DFT results

With rev-vdW-DF2, we obtain for the transition state for diffusion of H into the N-terminated ε-TaN(10-11) surface (weakest-bound H_ads of 8 per cell (9.5 atoms nm⁻²), between its minimum-energy sites on the surface and in the first 2.15 Å below, coadsorbates staying on the surface) (remark: the highest saddle may be that of a move along the surface; the saddle leads to a state with another adatom moved) a wavenumber ν̃ of the lower of two localised H modes across the path in a static lattice of 804 1/cm and a ν_⊥(H) (higher of two modes perpendicular to the path, fixed host) of 1488 1/cm.

Calculations on the transition state of H penetration into the stepped Rh(211) surface (the weakest-bound atom of a 9.9 H atoms/nm² adlayer (7 per cell), others kept on the surface, between its most stable site within 2.15 Å below the surface and that 2.15–4.3 Å deep) with rev-vdW-DF2 yield a wavenumber ν̃ of the lower of two localised H modes across the path in a static lattice of 1534 1/cm and a ν_⊥(H) (higher of two modes perpendicular to the path, fixed host) of 1569 1/cm.